Calculations on ordered In0.6Al0.4P0.6Sb0.4 in #160 with HSE06 hybrid DFT yield a theoretical band gap of 0.19 eV.